{"compound": "interstitially O-doped (2 -3 5)/(-1 0 -1) asymmetric GB (104°) in the MnP-type phase of NiSi", "system": "site ranked 80 of 156 from the most stable by a learned potential, 0.79 solute atoms per nm²", "method": "PBEsol + Landauer transport", "remark": "the same calculation in r2SCAN missed its lab check on pure metals' clean boundaries; may depend on the cell's size; may not be converged", "change in specific resistance relative to the clean grain boundary [fΩ m²]": 0.18, "specific resistance (resistance × area) [fΩ m²]": 2.03, "mean electron reflection probability for incidence from the (2 -3 5) grain [%]": 53.5, "mean electron reflection probability for incidence from the (-1 0 -1) grain [%]": 57.0, "Landauer G/A [×10¹⁵ S/m²]": 0.2717}
{"compound": "gaseous [FeBr2]2", "method": "r²SCAN-D4//PBE0-D3(BJ)", "remark": "a ground state's spin is unsure", "energy of the nonet relative to the singlet [kJ/mol]": 17.6}
{"compound": "one yttrium atom on free-standing monolayer 1H-MoSe2 with one molybdenum vacancy", "method": "HSE06+rVV10 on r²SCAN+rVV10 geometries", "remark": "the same calculation in r2SCAN+rVV10 missed its lab check", "adsorption energy at the most stable site, relative to the isolated atom (positive = bound) [eV]": 10.93, "penetration transition-state energy vs. free atom [eV]": -6.63, "energy of the lowest-energy site referenced to the adatom on the pristine sheet [eV]": -8.85, "energy at the top of the pass-through path measured from the adatom state on the pristine monolayer [eV]": -4.55}
{"compound": "In-Ga-Zn oxide (amorphous, 1:2:1 metal atomic ratio)", "system": "Ga atom (bonded to 5 O; 3.40 Å from the defect) at an O vacancy (charge +2; the missing O was bonded to 1 In and 2 Ga; nearest metals In at 1.8 Å, Ga at 2.1 Å, Ga at 2.9 Å, Zn at 3.2 Å and Ga at 3.3 Å)", "method": "HSE06 on r²SCAN geometries", "remark": "such values missed their lab check; a learned potential made the glass", "nuclear quadrupole coupling constant C_Q of ⁷¹Ga [MHz]": 10.5}